First-principles data

According to r2SCAN+rVV10 shifted to the HSE06 gap, monoclinic BaBr6Hf in C2/m, #12 has a RI (long-wavelength limit) of 1.95, an optical dielectric constant of 3.82, a real part of the complex refractive index at 589 nm of 2.02, an optical birefringence (λ → ∞) of 0.049, a birefringence at a wavelength of 589 nm of 0.056 and an Abbe number Vd of 20. At the r2SCAN+rVV10 level, monoclinic InSbTe4 in C2/m, #12 shows a K0 of 46 GPa.